First-principles data

With DFT-r2SCAN, we obtain for ZrTiPt2Pd4 (P4/mmm, tetragonal) a volume of 16 Å³ per atom.
With PET-OMat-S (machine-learned potential), we obtain for HfZrNbN3 (P3m1, trigonal) an energy of formation of -1.5 eV per atom.
Calculations on Mg2IrCuO6 (R3, rhombohedral) with DFT-r2SCAN yield a lattice constant a of 5.088 Å, a lattice constant c of 13.59 Å, a density of 6.543 g/cm³ and a mean distance to the nearest neighbour of 1.964 Å.
Calculations on SrPtIn6 (P4/mmm) with MACE-MPA-0 (machine-learned potential) yield an elastic constant C44 of 16.93 GPa, a Poisson's ratio (Hill average) of 0.333, a longitudinal speed of sound in a polycrystal of 3.084 km/s, a transverse speed of sound in a polycrystal of 1.542 km/s and an elastic Debye temperature of 171.8 K.